- antipolar orthorhombic (Pbca) ZrO2 with Sn on 6.25% of the cation sites, stress-free, one quasi-random Zr30Sn2O64 cell: r²SCAN+rVV10 average Bader charge per Sn atom 2.60 e, average Bader charge per Zr atom 2.69 e, average Bader charge per O atom -1.34 e
- Sn-doped monoclinic ZrO2 (P21/c) with 3.12% of cation sites substituted, stress-free, one quasi-random Zr31SnO64 cell: r²SCAN+rVV10 average Bader charge per Sn atom 2.60 e, average Bader charge per Zr atom 2.68 e, average Bader charge per O atom -1.34 e
- non-polar orthorhombic (Pbcn) Hf0.5Zr0.5O2 with Sn on 18.8% of the cation sites, stress-free, one quasi-random Hf13Zr13Sn6O64 cell: r²SCAN+rVV10 average Bader charge per Sn atom 2.61 e, average Bader charge per Hf atom 2.74 e, average Bader charge per Zr atom 2.71 e, average Bader charge per O atom -1.35 e
- tetragonal (P42/nmc) HfO2 doped with 6.25 at.% Sn (cation basis), stress-free, one quasi-random Hf30Sn2O64 cell: r²SCAN+rVV10 average Bader charge per Sn atom 2.60 e, average Bader charge per Hf atom 2.74 e, average Bader charge per O atom -1.36 e
- tin-doped HfO2 in the polar Pca2_1 phase, Sn on 6.25% of cation sites, (001) film at -2% biaxial strain, one quasi-random Hf30Sn2O64 cell: r²SCAN+rVV10 average Bader charge per Sn atom 2.62 e, average Bader charge per Hf atom 2.73 e, average Bader charge per O atom -1.36 e
- t-Hf0.5Zr0.5O2 (space group P42/nmc) with 6.25% Sn on cation sites and 3.12% uncompensated V_O per O site, stress-free, one quasi-random Hf15Zr15Sn2O62 cell: r²SCAN+rVV10 average Bader charge per Sn atom 1.44 e, average Bader charge per Hf atom 2.73 e, average Bader charge per Zr atom 2.69 e, average Bader charge per O atom -1.36 e